DFT results

MS0 run on rhombohedral ScGaCO [R-3m] finished: electron effective mass m* = 0.70 mₑ
PET-OMAD-S (machine-learned potential) run on orthorhombic NbRh5 [Cmmm], under biaxial strain of +2.4% in the (001) plane finished: strain energy per atom = 19.92 meV atom⁻¹, mean in-plane stress σ∥ (positive = tensile) = 8.950 GPa
DFT (PBEsol) run on tetragonal ZrNbRu [I4mm] (remark: without LO-TO splitting) finished: highest Γ-point phonon frequency = 256 cm^-1
HSE06 hybrid DFT run on MgZnY4O8 [F-43m] finished: electron effective mass m* = 0.42 mₑ